DFT results

crystal	symmetry	theory	formation energy from the elements [eV per atom]	expt.
Ba2Pa2O7	Fd-3m	r2SCAN+rVV10	-3.68	-
SrGeSF	R-3m	r2SCAN	-2.23	-
Sb2O5	Pccn	HSE06	-1.25	Sb2O5 (C2/c): formation enthalpy -971.9 kJ/mol (298 K)
LiPb₄GdTh₆Cl₃₆	P3̄	r2SCAN+rVV10	-2.22	-
YScMg₆	Fm3̄m	r2SCAN	-0.04	-
Cu₁₂Al₁₃Ge₃O₃₁(OH)	Pm	r2SCAN+U+rVV10	-2.29	-
chalcopyrite LiInSe₂	-	HSE06+D3	-1.01	-
Cs₈Sn₇MoI₈O₄₈	C2	r2SCAN	-1.18	-
GeTaF₉	R3̄	r2SCAN+D4	-3.02	-
Mn₂Ir₃PdAu	Cmmm	r2SCAN	-0.28	-
SrSiC₃	P6/mmm	r2SCAN	-0.20	-
ZnSnP₂	P3̄m1	r2SCAN+rVV10	-0.16	ZnSnP2 (I-42d): formation enthalpy -86.6 kJ/mol